MoPt₃ in #139 was studied in SCAN+rVV10, where its E_form equals -0.37 eV/atom.
Al₂S₃ in #9 was studied in vdW-DF-cx (remark: doubtful: it includes the strain energy of another functional's geometry), where its E_form equals -1.17 eV/atom. Experimentally, Al2S3 (P61) has a formation enthalpy of -724 kJ/mol (single crystal, 298 K).
Within HSE06, Ta2ZrC3 in Immm (remark: doubtful: it includes the strain energy of another functional's geometry) is found to have an E_form of -0.86 eV/atom.
Within PBEsol, CdHg2Be2O5 in R3m is found to have an E_form of -1.16 eV/atom.
BaMg₂Ag₄ in #139 was studied in LDA, where its E_form equals -0.24 eV/atom.
Within PBEsol, SrPtGa2Si in I4mm is found to have an E_form of -0.70 eV/atom.
Hg3Te2I2 in I213 was studied in r2SCAN, where its E_form equals -0.38 eV/atom.
chalcopyrite ZnSiSb₂ was studied in r2SCAN, where its E_form equals -0.02 eV/atom.
Within PET-MAD-S 1.6+D3(BJ) (machine-learned potential), LiCa2NSe in P4/mmm is found to have an E_form of -1.48 eV/atom.
LiYTe₂ in #166 was studied in PBEsol, where its E_form equals -1.32 eV/atom.
C15 NbCr₂ was studied in SevenNet-0 (machine-learned potential), where its E_form equals -0.15 eV/atom. As measured, NbCr2 (Fd-3m) has a formation enthalpy of -20.9 kJ/mol (cubic, 298 K).
Within rVV10, PbCd₂SeTe₂ in #156 is found to have an E_form of -0.38 eV/atom.
Within PET-OMAD-S (machine-learned potential), BaRu in #194 is found to have an E_form of 0.46 eV/atom.
Within BEEF-vdW, Mg₆Cu₂AuBi₃ in #71 is found to have an E_form of -0.07 eV/atom.
Within PBEsol, HfNi₂P₂ in #164 is found to have an E_form of -0.94 eV/atom.
Within PET-MAD-S 1.6 (machine-learned potential), Cd₂Mg₂S₃Se in #38 is found to have an E_form of -1.21 eV/atom.
Al₄GaN₅ in #71 was studied in PBEsol, where its E_form equals -1.11 eV/atom.
CaTi₂N₃ in #71 was studied in PBEsol, where its E_form equals -1.64 eV/atom.
In2Al2N3As in Pm was studied in PBEsol, where its E_form equals -0.25 eV/atom.
Within PBEsol, MgZn₃TeSe₃ in #6 is found to have an E_form of -0.71 eV/atom.
CdAg₂TiS₄ in #82 was studied in OFR2 (remark: doubtful: it includes the strain energy of another functional's geometry), where its E_form equals -0.73 eV/atom.
CdZn₂In₂O₆ in #160 was studied in PBEsol, where its E_form equals -1.39 eV/atom.
Cs₂Cu₂SSe in #38 was studied in MACE-MPA-0+D3(BJ) (machine-learned potential), where its E_form equals -0.72 eV/atom.
Cu₂AsTe in #187 was studied in PBEsol, where its E_form equals 0.04 eV/atom.